Crystal, System, Theory, Remark, Result
a bilayer of PtSSe (S-Pt-Se from the bottom) on ZrS2 in AbC AbC stacking, "sites lettered from the bottom, anions in capitals, strained to a common lattice", LDA, not checked against measurements, valence band maximum relative to the vacuum above -5.444 eV; conduction band minimum relative to the vacuum above -5.052 eV
an α-In2Se3-type monolayer of Ga2SSe2 (Se-Ga-S-Ga-Se from the bottom), "relaxed from a polar start, fourfold metal below and sixfold above", r²SCAN+rVV10, not checked against measurements, valence band maximum relative to the vacuum above (at 0.08 of the way from Γ to M) -6.579 eV; conduction band minimum relative to the vacuum above (at M) -4.807 eV
bilayer of H-WSeTe (Te-W-Se from the bottom) on H-WSeTe (Se-W-Te from the bottom) in AbA CbC stacking, "sites lettered from the bottom, anions in capitals", optB86b-vdW, not checked against measurements, valence band maximum relative to the vacuum above -5.455 eV; conduction band minimum relative to the vacuum above -4.164 eV
monolayer GaSe-type InS on a polar monolayer of α-In2Se3-type Ga2Se3, "1×1 on 1×1 cells, the polar layer strained to fit, the polar layer's dipole away from GaSe-type InS, which lies on its sixfold side", optB86b-vdW, not checked against measurements, valence band maximum relative to the vacuum above -6.249 eV; conduction band minimum relative to the vacuum above -5.373 eV
a bilayer of MoSSe (Se-Mo-S from the bottom) on MoSSe (S-Mo-Se from the bottom) in AbA BcB stacking, "under a vertical pressure of 2 GPa, sites lettered from the bottom, anions in capitals", rev-vdW-DF2, not checked against measurements, valence band maximum relative to the vacuum above -5.995 eV; conduction band minimum relative to the vacuum above -4.823 eV
a parallel bilayer of H-WTe2 on HfS2 in AbC BcB stacking, "sites lettered from the bottom, anions in capitals, strained to a common lattice", r²SCAN+rVV10, "not checked against measurements; rough, as the gap is nearly or fully closed", valence band maximum relative to the vacuum above (at K) -4.936 eV; share of the valence band maximum on layer 1 from the bottom 0.00 %; share of the valence band maximum on layer 2 from the bottom 100 %; conduction band minimum relative to the vacuum above (at M) -4.923 eV; share of the conduction band minimum on layer 1 from the bottom 99 %; share of the conduction band minimum on layer 2 from the bottom 1 %
vdW bilayer of In2S3 with α-In2Se3-type layers stacked AbBcA BaCcB and their four-coordinate sides pointing away from each other, "at +4% biaxial strain, sites lettered from the bottom, anions in capitals", rev-vdW-DF2 with spin-orbit coupling, not checked against measurements, valence band maximum relative to the vacuum above (at 0.46 of the way from Γ to K) -5.567 eV; share of the valence band maximum on layer 1 from the bottom 50 %; share of the valence band maximum on layer 2 from the bottom 50 %; conduction band minimum relative to the vacuum above (at Γ) -5.163 eV; share of the conduction band minimum on layer 1 from the bottom 54 %; share of the conduction band minimum on layer 2 from the bottom 46 %
AbC BaC-stacked antiparallel heterobilayer of MgBr2 on SnSe2, "sites lettered from the bottom, anions in capitals, strained to a common lattice", LDA, not checked against measurements, valence band maximum relative to the vacuum above -5.950 eV; conduction band minimum relative to the vacuum above -5.286 eV
a bilayer of H-MoSTe (S-Mo-Te from the bottom) on H-MoSTe (Te-Mo-S from the bottom) in AbA BaB stacking, "sites lettered from the bottom, anions in capitals", r²SCAN+rVV10, not checked against measurements, valence band maximum relative to the vacuum above (at Γ) -3.897 eV; share of the valence band maximum on layer 1 from the bottom 50 %; share of the valence band maximum on layer 2 from the bottom 50 %; conduction band minimum relative to the vacuum above (at K) -3.437 eV; share of the conduction band minimum on layer 1 from the bottom 50 %; share of the conduction band minimum on layer 2 from the bottom 50 %
monolayer of SnS-type Sn2SSe whose upper sublayer holds Sn and S and whose lower sublayer holds Sn and Se, relaxed from a polar start, PBEsol, not checked against measurements, valence band maximum relative to the vacuum above -4.274 eV; conduction band minimum relative to the vacuum above -3.369 eV
parallel-stacked bilayer CaI2 in the AbC BcA configuration, "sites lettered from the bottom, anions in capitals", rev-vdW-DF2 with spin-orbit coupling, not checked against measurements, valence band maximum relative to the vacuum above (at Γ) -6.420 eV; share of the valence band maximum on layer 1 from the bottom 50 %; share of the valence band maximum on layer 2 from the bottom 50 %; conduction band minimum relative to the vacuum above (at M) -3.118 eV; share of the conduction band minimum on layer 1 from the bottom 50 %; share of the conduction band minimum on layer 2 from the bottom 50 %
a bilayer of WSSe (S-W-Se from the bottom) on WSSe (Se-W-S from the bottom) in AbA BcB stacking, "under a vertical pressure of 1 GPa, sites lettered from the bottom, anions in capitals", optB86b-vdW, not checked against measurements, valence band maximum relative to the vacuum above -4.668 eV; conduction band minimum relative to the vacuum above -3.632 eV
bilayer of MoSiGeN4 (N-Si-N-Mo-N-Ge-N from the bottom) in AbBcBbA BaAcAaB stacking, "sites lettered from the bottom, anions in capitals", r²SCAN+rVV10, not checked against measurements, valence band maximum relative to the vacuum above (at Γ) -5.808 eV; share of the valence band maximum on layer 1 from the bottom 2 %; share of the valence band maximum on layer 2 from the bottom 98 %; conduction band minimum relative to the vacuum above (at K) -4.928 eV; share of the conduction band minimum on layer 1 from the bottom 100 %; share of the conduction band minimum on layer 2 from the bottom 0.00 %
a 4-layer stack of GaSe in AbbA BccB CaaC AccA stacking, "sites lettered from the bottom, anions in capitals", r²SCAN+rVV10, not checked against measurements, valence band maximum relative to the vacuum above (at 0.07 of the way from Γ to K) -5.507 eV; share of the valence band maximum on layer 1 from the bottom 14 %; share of the valence band maximum on layer 2 from the bottom 36 %; share of the valence band maximum on layer 3 from the bottom 36 %; share of the valence band maximum on layer 4 from the bottom 14 %; conduction band minimum relative to the vacuum above (at Γ) -3.794 eV
bilayer of GaSe-type Ga2SSe (S-Ga-Ga-Se from the bottom) on PtSe2 in AbC BccB stacking, "sites lettered from the bottom, anions in capitals, strained to a common lattice", HSE06 on r²SCAN+rVV10 geometries, not checked against measurements, valence band maximum relative to the vacuum above (at Γ) -5.808 eV; share of the valence band maximum on layer 1 from the bottom 100 %; share of the valence band maximum on layer 2 from the bottom 0.00 %; conduction band minimum relative to the vacuum above (at 0.44 of the way from Γ to M) -3.871 eV; share of the conduction band minimum on layer 1 from the bottom 97 %; share of the conduction band minimum on layer 2 from the bottom 3 %
"ZrSSe(S-Zr-Se)/SnSe2 in AbC BcA stacking, ZrSSe on top and its atoms listed from the bottom", "sites lettered from the bottom, anions in capitals, strained to a common lattice", LDA, not checked against measurements, valence band maximum relative to the vacuum above -5.969 eV; conduction band minimum relative to the vacuum above -5.592 eV